HSE06 with spin-orbit coupling run on Mg4As2O (space group I4/mmm) finished: share of Rashba's pattern in the conduction edge's spins in HSE06 = 0.00 %, valley splitting of the valence edge in HSE06 = 0.000 meV, excess of the least direct gap over the band gap with spin-orbit coupling in HSE06 = 0.35 eV
HSE06 with spin-orbit coupling run on Sr5Te2S3 (space group R-3m) finished: share of Rashba's pattern in the conduction edge's spins in HSE06 = 0.00 %, valley splitting of the valence edge in HSE06 = 0.000 meV, excess of the least direct gap over the band gap with spin-orbit coupling in HSE06 = 0.88 eV